First-principles data

With transition-state theory on r2SCAN+rVV10, we obtain for a single Co adatom on Ta(110) with Al in a quarter of its top layer (remark: not checked against measurements; the added element's arrangement is assumed) a hopping rate per path in the easiest direction at 25 °C of 0.015 s⁻¹, a hopping rate per path in the easiest direction at 100 °C of 13 s⁻¹, a hopping rate per path in the easiest direction at 250 °C of 29000 s⁻¹ and a hopping rate per path in the easiest direction at 400 °C of 2e+06 s⁻¹.